{"compound": "monoclinic HfO2", "system": "Sc_Hf–Cu_i center, net spin moment: 1 μB for charge -1, 0 μB for charge -2", "method": "HSE", "remark": "one charge is never the lowest (negative U); the host also self-traps holes; such values missed their lab check", "emission width at 0 K (hole capture at charge -2) [eV]": 0.50}
{"compound": "C", "space_group": "Fd-3m", "system": "Mg on C's site next to a vacancy of C, net spin 2 μB at charge -2 and 1 μB at charge -3", "method": "HSE", "remark": "an unsure charge correction; such values missed their lab check", "emission width at 0 K (electron capture at charge -2) [eV]": 0.15, "emission width at 0 K (hole capture at charge -3) [eV]": 0.15}
{"compound": "β-Ga2O3", "space_group": "C2/m", "system": "vanadium (V, which isn't a vacancy) on Ga's site, on the Ga site with 6 O neighbours at a mean 2.00 Å, net spin 1 μB at charge +1 and 2 μB at charge 0", "method": "r²SCAN", "remark": "the host also self-traps holes; such values missed their lab check", "emission width at 0 K (hole capture at charge 0) [eV]": 0.54}
{"compound": "ordered Hf0.5Zr0.5O2", "space_group": "Pc, No. 7", "system": "F_O–H_i center, 1Hf+2Zr-coordinated O site (mean 2.11 Å), net spin polarization 1 μB in the -1 charge state and 0 μB in the -2 charge state", "method": "DD-r2SCAN", "remark": "one charge is never the lowest (negative U); one vibration describes it poorly; the host also self-traps holes; such values missed their lab check", "emission width at 0 K (hole capture at charge -2) [eV]": 0.44}